Calculated properties

DFT-PBEsol gives tetragonal ordered PtAl0.5Ga0.5 [No. 123] (remark: doubtful: the cell and its end members may not have kept one structure) an E_mix (ref. PtAl and PtGa, both Pm-3m) of 10.43 meV per atom.

hybrid DFT (HSE06) predicts that cubic ordered PtAl0.75Ga0.25 [No. 229] (remark: doubtful: the cell and its end members may not have kept one structure) has an E_mix (ref. PtAl and PtGa, both Pm-3m) of 4.930 meV per atom.

DFT (r2SCAN) gives Pt4AlGa3 [Im-3m] (remark: doubtful: the cell and its end members may not have kept one structure) an E_mix (ref. PtAl and PtGa, both Pm-3m) of 11.27 meV per atom.